| Crystal | Space group | System | lab value | Theory | Result |
|---|---|---|---|---|---|
| GaB2N2P | No. 119 | at 3 GPa | - | TM | volume 9 Å³ per atom |
| InGaAs2O8 | Immm | - | - | DFT (PBEsol) | longitudinal speed of sound in a polycrystal 7.059 km/s; transverse speed of sound in a polycrystal 3.806 km/s; elastic Debye temperature 579.4 K |
| rhombohedral lanthanum aluminium oxide | No. 167 | - | a = 3.79 Å (pseudo-cubic perovskite, single crystal, pseudo-cubic lattice parameter), density 6.532 g/cm³ (perovskite, from unit-cell volume) | HSE06 hybrid DFT | lattice constant a 5.358 Å; lattice constant c 13.07 Å; density 6.559 g/cm³; mean distance to the nearest neighbour 2.019 Å; mean distance from Al to its 6 nearest neighbours 1.901 Å |
| La3Zn3Si2Ge | No. 155 | - | - | DFT-LDA | volume 21 Å³ per atom |
| In3GaN4 | I-42m | +2% biaxial strain in the (001) plane | - | PBEsol+D3(BJ) | calculated band gap 0.0 eV |
| Cs3RbLi2P2 | No. 6 | +1.5% uniaxial strain along [100] | - | HSE06 hybrid DFT | calculated smallest direct gap 1.589 eV |
| BaAgIBr2 | No. 12 | - | - | DFT (PBEsol) | bulk modulus 24 GPa |
| InGaPAs | No. 25 | - | - | r2SCAN meta-GGA | lattice constant a 4.063 Å; lattice constant b 4.089 Å; lattice constant c 5.817 Å; density 4.990 g/cm³; mean distance to the nearest neighbour 2.457 Å; shortest distance from Ga to its first shell of neighbours 2.409 Å |
| MgZn2Ge3As6 | C2 | - | - | SevenNet-0 (machine-learned potential) | energy of formation -0.2 eV per atom |
| CaAgCuSi2 | I-4m2 | at 1.5 GPa | - | HISS | calculated band gap 0.0 eV |
| beta-gallium monosulfide | No. 194 | +3% uniaxial strain along [11-20], other dimensions held | unstrained GaS (P63/mmc): smallest direct gap 2.83 eV (single crystal, 298 K, peak position, possibly excitonic, reflection peak) | HSE06+D3 | calculated smallest direct gap 2.449 eV; energy relative to the unstrained cell 6.820 meV/atom; uniaxial stress, positive in tension 3.208 GPa |
| TiAuAl2 | No. 123 | - | - | SevenNet-0 (machine-learned potential) | shear modulus (Hill average) 33.40 GPa; Young's modulus (Hill average) 92.38 GPa; elastic constant C11 165.9 GPa; elastic constant C12 120.6 GPa; elastic constant C13 109.8 GPa; elastic constant C33 171.8 GPa |
| YPd2Al | P63/mmc | at 3 GPa | - | DFT (PBEsol) | lowest optical phonon at the zone centre (negative if imaginary) 79.29 cm⁻¹ |
| In2Ga2TiN5 | No. 160 | - | - | DFT (PBEsol) | net moment 0.1 μB per atom |
| ZrTiV2S8 | C2/m | - | - | rVV10 | Poisson's ratio (Hill average) 0.239 |
| Li3POSe3 | No. 8 | - | - | DFT-LDA | volume 18 Å³ per atom |